Simulation summary

BaSc2S4 (Pnma), holes by r²SCAN with spin–orbit coupling => maximum power factor per unit relaxation time (PF/τ) at 300 K 5.5 ×10¹⁰ W/(m K² s), maximum power factor per unit relaxation time (PF/τ) at 600 K 16 ×10¹⁰ W/(m K² s), maximum power factor per unit relaxation time (PF/τ) at 900 K 27 ×10¹⁰ W/(m K² s)
SrSnSeS (Pmm2), holes by r²SCAN with spin–orbit coupling (remark: The undoped crystal's own electrons and holes change the coefficient by 10 μV/K or more up to 10¹⁸ per cm³ at 600 K and up to 10¹⁹ at 900 K, and the second set's often at heavier doping and lower temperature too. Those values hang on the gap, and on giving electrons and holes the same relaxation time. r2SCAN usually makes a gap too narrow. HSE06 gives these bands a gap of 0.47 eV) => maximum power factor per unit relaxation time (PF/τ) at 300 K 9.7 ×10¹⁰ W/(m K² s), maximum power factor per unit relaxation time (PF/τ) at 600 K 30 ×10¹⁰ W/(m K² s), maximum power factor per unit relaxation time (PF/τ) at 900 K 57 ×10¹⁰ W/(m K² s)
orthorhombic TiCa2O4 (Pnma), conduction electrons by HSE06 with spin–orbit coupling => maximum power factor per unit relaxation time (PF/τ) at 300 K 3.7 ×10¹⁰ W/(m K² s), maximum power factor per unit relaxation time (PF/τ) at 600 K 9.6 ×10¹⁰ W/(m K² s), maximum power factor per unit relaxation time (PF/τ) at 900 K 15 ×10¹⁰ W/(m K² s)
CsTaB2O6 (Pmn21), electrons by r²SCAN with spin–orbit coupling => maximum power factor per unit relaxation time (PF/τ) at 300 K 7.2 ×10¹⁰ W/(m K² s), maximum power factor per unit relaxation time (PF/τ) at 600 K 19 ×10¹⁰ W/(m K² s), maximum power factor per unit relaxation time (PF/τ) at 900 K 31 ×10¹⁰ W/(m K² s)
tetragonal SnCdAg2Te4 (I-42m), conduction electrons by HSE06 with spin–orbit coupling => maximum power factor per unit relaxation time (PF/τ) at 300 K 3.5 ×10¹⁰ W/(m K² s), maximum power factor per unit relaxation time (PF/τ) at 600 K 11 ×10¹⁰ W/(m K² s), maximum power factor per unit relaxation time (PF/τ) at 900 K 20 ×10¹⁰ W/(m K² s)
SnNbF7 (P21/m), holes by r²SCAN with spin–orbit coupling => maximum power factor per unit relaxation time (PF/τ) at 300 K 16 ×10¹⁰ W/(m K² s), maximum power factor per unit relaxation time (PF/τ) at 600 K 24 ×10¹⁰ W/(m K² s), maximum power factor per unit relaxation time (PF/τ) at 900 K 26 ×10¹⁰ W/(m K² s)
ZnInAlSe4 (I-4), electrons by r²SCAN with spin–orbit coupling => maximum power factor per unit relaxation time (PF/τ) at 300 K 2.6 ×10¹⁰ W/(m K² s), maximum power factor per unit relaxation time (PF/τ) at 600 K 9.4 ×10¹⁰ W/(m K² s), maximum power factor per unit relaxation time (PF/τ) at 900 K 19 ×10¹⁰ W/(m K² s)
triclinic Sr3Si2B6O16 (P-1), conduction electrons by r²SCAN with spin–orbit coupling => peak thermoelectric power factor per relaxation time at 600 K for a thermopower magnitude of 100 μV/K or more 7.9 ×10¹⁰ W/(m K² s), peak thermoelectric power factor per relaxation time at 900 K for a thermopower magnitude of 100 μV/K or more 15 ×10¹⁰ W/(m K² s)
pyrargyrite (silver orthothioantimonite) (R3c), conduction electrons by r²SCAN with spin–orbit coupling (remark: The undoped crystal's own electrons and holes change the coefficient by 10 μV/K or more up to 10¹⁸ per cm³ at 900 K, and the second set's often at heavier doping and lower temperature too. Those values hang on the gap, and on giving electrons and holes the same relaxation time. r2SCAN usually makes a gap too narrow. HSE06 gives these bands a gap of 1.64 eV) => peak thermoelectric power factor per relaxation time at 300 K for a thermopower magnitude of 100 μV/K or more 11 ×10¹⁰ W/(m K² s)
SrNbO2N (Ima2), electrons by HSE06 with spin–orbit coupling => maximum power factor per unit relaxation time (PF/τ) at 300 K 6.5 ×10¹⁰ W/(m K² s), maximum power factor per unit relaxation time (PF/τ) at 600 K 24 ×10¹⁰ W/(m K² s), maximum power factor per unit relaxation time (PF/τ) at 900 K 47 ×10¹⁰ W/(m K² s)
monoclinic PdNb2S6 (C2/m), holes in the valence band by HSE06 with spin–orbit coupling => maximum power factor per unit relaxation time (PF/τ) at 300 K 8.0 ×10¹⁰ W/(m K² s), maximum power factor per unit relaxation time (PF/τ) at 600 K 16 ×10¹⁰ W/(m K² s), maximum power factor per unit relaxation time (PF/τ) at 900 K 19 ×10¹⁰ W/(m K² s)
trigonal BiYTeO6 (P-31c), conduction electrons by HSE06 with spin–orbit coupling => maximum power factor per unit relaxation time (PF/τ) at 300 K 14 ×10¹⁰ W/(m K² s), maximum power factor per unit relaxation time (PF/τ) at 600 K 30 ×10¹⁰ W/(m K² s), maximum power factor per unit relaxation time (PF/τ) at 900 K 36 ×10¹⁰ W/(m K² s)
monoclinic B2S2O9 (C2), holes in the valence band by HSE06 with spin–orbit coupling => maximum power factor per unit relaxation time (PF/τ) at 300 K 12 ×10¹⁰ W/(m K² s), maximum power factor per unit relaxation time (PF/τ) at 600 K 19 ×10¹⁰ W/(m K² s), maximum power factor per unit relaxation time (PF/τ) at 900 K 18 ×10¹⁰ W/(m K² s)
tetragonal Al2Te5 (I4/m), holes in the valence band by r²SCAN with spin–orbit coupling (remark: The undoped crystal's own electrons and holes change the coefficient by 10 μV/K or more up to 10¹⁸ per cm³ at 900 K, and the second set's often at heavier doping and lower temperature too. Those values hang on the gap, and on giving electrons and holes the same relaxation time. r2SCAN usually makes a gap too narrow. HSE06 gives these bands a gap of 1.58 eV) => maximum power factor per unit relaxation time (PF/τ) at 300 K 38 ×10¹⁰ W/(m K² s), maximum power factor per unit relaxation time (PF/τ) at 600 K 60 ×10¹⁰ W/(m K² s), maximum power factor per unit relaxation time (PF/τ) at 900 K 66 ×10¹⁰ W/(m K² s)
tetragonal RuNiTi2Sb2 (I-42d), holes in the valence band by HSE06 with spin–orbit coupling => peak thermoelectric power factor per relaxation time at 300 K for a thermopower magnitude of 100 μV/K or more 15 ×10¹⁰ W/(m K² s)
tetragonal ordered HgTe0.5Se0.25S0.25 (I-42m), conduction electrons by r²SCAN with spin–orbit coupling (remark: The undoped crystal's own electrons and holes change the coefficient by 10 μV/K or more up to 10¹⁸ per cm³ at 300 K, up to 10¹⁹ at 600 K and up to 10¹⁹ at 900 K, and the second set's often at heavier doping and lower temperature too. Those values hang on the gap, and on giving electrons and holes the same relaxation time. r2SCAN usually makes a gap too narrow. HSE06 gives these bands no gap) => maximum power factor per unit relaxation time (PF/τ) at 300 K 1.5 ×10¹⁰ W/(m K² s), maximum power factor per unit relaxation time (PF/τ) at 600 K 3.6 ×10¹⁰ W/(m K² s), maximum power factor per unit relaxation time (PF/τ) at 900 K 8.9 ×10¹⁰ W/(m K² s)